Calculated properties

Na2Pd2PtS4 (Immm) was studied in r2SCAN+rVV10, where its net magnetization equals 0.0 Bohr magnetons per atom.

Within HSE06, LiClO4 (F-43m) is found to have a net magnetization of 0.0 Bohr magnetons per atom.

Within r2SCAN, Rb2TlLu(PO4)2 (P-3m1) is found to have a net magnetization of 0.0 Bohr magnetons per atom.

Ag3LiS2 (Ibam) was studied in r2SCAN+rVV10, where its net magnetization equals 0.0 Bohr magnetons per atom.

Within r2SCAN+rVV10, Ca4CdZnS4 (I4/mmm) is found to have a net magnetization of 0.0 Bohr magnetons per atom.

Within r2SCAN+rVV10, Na2PdS6 (I4/m) is found to have a net magnetization of 0.0 Bohr magnetons per atom.

Within PBE0, ClF6Na (C2/m) is found to have a net magnetization of 0.0 Bohr magnetons per atom.

Within r2SCAN+rVV10, silver bismuth selenide (P-3m1) is found to have a net magnetization of 0.0 Bohr magnetons per atom.